CCSD(T) with measured sublimation enthalpies and rev-vdW-DF2's formation energy of the solid predicts that the reaction 3 Ir(acac)(CO)2(g) + 5 SiH3CH3(g) → Ir3Si5(s) + 3 CH3C(O)CHCCH2(g) + C2H4(g) + 9 CO(g) + 29/2 H2(g) (acac: acetylacetonate) has a reaction enthalpy at 298 K of 8.72 eV. LAK on r2SCAN geometries predicts that an O atom (bonded to 1 In and 2 Ga; 2.84 Å from the defect) at an O vacancy holding one H (charge +1; as H on metal; the missing O was bonded to 2 In and 2 Zn; nearest metals In at 2.0 Å, Zn at 2.2 Å, In at 2.3 Å, Zn at 2.6 Å and In at 3.4 Å) in amorphous In-Ga-Zn oxide (In:Ga:Zn = 4:2:3) (remark: such values missed their lab check; a learned potential made the glass) has a ¹⁷O quadrupolar coupling constant C_Q of 5.53 MHz.